## vacuum-separated HfO$_2$ (011) slab containing 8 cation layers and constructed from the monoclinic structure (space group P21/c), HCl adsorbed on both faces, 3 per 37 Å² on each
one-shot HSE06 on r2SCAN+rVV10 orbitals and geometries results
remark: this method missed its lab check; some molecules are loosely bound and turn easily; sensitive to the arrangement of H; the k-mesh can miss a band edge
ionisation energy I from bulk E$_v$ (mean of top and bottom faces): 9.51 eV

## slab model of the orthorhombic Pca21 Hf$_{0.5}$Zr$_{0.5}$O$_2$ (100) surface (free-standing, 6 cation layers), polar direction c, Hf/Zr/Hf/Zr plane sequence, each surface loses 1 O per 26 Å² cell and gains 2 F per O lost
r2SCAN+rVV10 results
remark: not checked against measurements; the k-mesh can miss a band edge
ionization energy I at the face with positive polarization charge: 8.09 eV
VBM depth below the vacuum level of the negative polar face: 8.29 eV
electron affinity E$_{vac}$ − E$_C$ on the side with positive bound polarization charge: 3.57 eV
EA (negative polar face): 3.76 eV
theoretical band gap (counting any surface states): 4.52 eV

## a free-standing (001) film of 12 cation layers cut from tetragonal (P42/nmc) ZrO2, indexed on a 3.6 × 3.6 × 5.2 Å cell, bare
one-shot HSE06 on r2SCAN+rVV10 orbitals and geometries results
remark: this method missed its lab check; the k-mesh can miss a band edge
ionisation energy I from bulk E$_v$ (mean of top and bottom faces): 8.90 eV